DFT results

GW (G₀W₀@HSE06) run on tetragonal In2Al3AuSe8 in P-4, on the lattice of AgAl3In2Se8 finished: threshold energy for strong absorption (10 per micrometer) = 3.364 eV, reflectance at 589 nm = 22.13 %, refractive index at 589 nm = 2.775, 589 nm extinction coefficient = 0.065, refractive index at 193 nm = 2.614, 193 nm extinction coefficient = 1.511
GW (G₀W₀@PBE) run on AgS2TaO7 in Cmcm finished: threshold energy for strong absorption (10 per micrometer) = 5.867 eV, reflectance at 589 nm = 9.671 %, refractive index at 589 nm = 1.903, 589 nm extinction coefficient = 0.000, refractive index at 193 nm = 2.413, 193 nm extinction coefficient = 0.315